Simulation summary

crystal, symmetry, system, functional, shortest Br-Al interatomic distance [Å], shortest Br-Os interatomic distance [Å], Br–vacancy distance (vacancy on the nearest ideal Os site) [Å]
OsAl, #221, "bromine trapped by the osmium vacancy, Br adjacent to 8 Al and 6 Os", r²SCAN, 2.77, 3.02, 0.00